Crystal  Case  Theory  Remark  Result
SiCl4 on clean amorphous InGaZnO4  molecular adsorption, coverage 0.86 nm⁻²  RPBE-D3//r²SCAN+rVV10  not checked against measurements; one small patch, and a learned potential made the glass; at best metastable, as a reacted form is lower in r2SCAN+rVV10  adsorption energy (negative if bound) -0.84 eV
Cl adatom on Rh(211) precovered with 7.5 O atoms per nm²  in-plane cell area 1.07 nm²  rev-vdW-DF2  this method missed its lab check on clean surfaces  adsorption energy (negative if bound) -3.15 eV; change in adsorption energy from the clean surface (positive if weaker) 0.73 eV
C2H4 on an a-SiO2 surface with an OH density of 4.1 nm⁻²  molecular adsorption, coverage 0.69 nm⁻²  ωB97M-V//r²SCAN+rVV10  the same calculation in r2SCAN+rVV10 missed its lab check; one small patch, and a learned potential made the glass; the surface is metastable, as it has a lower form; at best metastable, as a reacted form is lower in r2SCAN+rVV10  adsorption energy (negative if bound) -0.41 eV
EtI adsorbed on bare Mo(110)  molecular adsorption, coverage 0.89 nm⁻²  vdW-DF2  the same calculation in r2SCAN+rVV10 missed its lab check; at best metastable, as a reacted form is lower in r2SCAN+rVV10  adsorption energy (negative if bound) -0.87 eV
NH3 adsorbed on Ru(0001) precovered with 1.9 chd per nm²  1.59 nm² cell, chd: 1,3-cyclohexadiene  RPBE//rev-vdW-DF2  the same calculation in rev-vdW-DF2 missed its lab check on clean surfaces  adsorption energy (negative if bound) -0.26 eV
BuNH2 adsorbed on Si(100)-(2×1), with one OH and one H on each dimer, and every OH on the same side of the row  molecular adsorption, coverage 0.85 nm⁻²  RPBE-D3//r²SCAN+rVV10  not checked against measurements  adsorption energy (negative if bound) -0.89 eV
H2Se on an otherwise clean Ir(111) surface  molecular adsorption, coverage 0.98 nm⁻²  vdW-DF2  the same calculation in r2SCAN+rVV10 missed its lab check; at best metastable, as a reacted form is lower in r2SCAN+rVV10  adsorption energy (negative if bound) -0.73 eV
CH2CO adsorbed on Ni(111)  -  optB88-vdW//rev-vdW-DF2  the same calculation in rev-vdW-DF2 missed its lab check  adsorption energy (negative if bound) -1.32 eV; formation energy (against CH4(g), H2O(g) and H2(g)) 2.46 eV